Computed values

Ni(111) clean surface, reaction NH3 → NH2* + H* (dissociative adsorption), surface supercell of 0.83 nm² by r2SCAN+rVV10 => transition-state interatomic distance of the H–N bond broken in the reaction 1.49 angstrom, lower bound on ν‡ (imaginary mode, absolute value) 1149 cm⁻¹
(0001) surface of β-Si3N4 covered with NH2 (6.0 nm⁻²) and NH (6.0 nm⁻²), reaction N-H* + W(NtBu)2(NMe2)2 → N-W(NtBu)(NHtBu)(NMe2)2* (addition across a double bond), simulation cell of area 1.50 nm² by r2SCAN+rVV10 => TS bond length of the new H-N bond 1.28 angstrom, TS bond length of the new W-N bond 2.38 angstrom, saddle-point distance R(N···H) of the bond broken in the reaction 1.33 angstrom, imaginary wavenumber of the transition state (lower limit) 1447 cm⁻¹